Simulation summary

Formula & Symmetry & Theory & Result \\
\hline
La₁₅Ge₉O & P6₃mc & r²SCAN & O-site Vzz -0.07 ×10²¹ V/m²; ηQ(O) 0.00; magnitude of e²qQ/h at the O site 0.044 MHz; highest ν_NQR(O) 0.013 MHz \\
Na₂CeVO₄ & P2/m & r2SCAN+U & electron effective mass along the b axis 9.7 m_e; electron effective mass along the a axis 24 m_e \\
TmZrSb & I4/mmm & r²SCAN & real part of the dielectric function at 633 nm 4.1; dielectric loss factor ε″ at 633 nm wavelength 13 \\
HfCrP & Pnma & r2SCAN+SOC & magnetic anisotropy constant K 0.78 MJ/m³; MAE 0.22 meV per magnetic atom \\